DFT results

With HSE, we obtain for N on O's site in amorphous InGaZnO4 (cooled at 270 K/ps) (at an O site originally bonded to Ga at 1.88 Å, In at 2.08 Å, Zn at 2.28 Å, In at 2.36 Å) (remark: a learned potential made the glass; not checked against measurements, and a related check on crystals missed; a single hole may be bound too weakly; one site in one model; includes a lasting rearrangement of the glass) a (1+/0) charge transition level below the CBM of 1.24 eV and a (1+/0) charge transition level above the VBM of 1.36 eV.